{"compound": "CsSbS2", "space_group": "#160", "method": "mTASK", "theoretical band-gap energy [eV]": 1.53}
{"compound": "YAcRb2Te3S", "space_group": "#6", "method": "PBEsol", "E_f [eV per atom]": -1.49}